According to DFT-r2SCAN, Ca3MgS4 in P4/mmm, no. 123 (remark: without LO-TO splitting) has a highest phonon wavenumber at q = 0 (without LO–TO splitting) of 339 1/cm.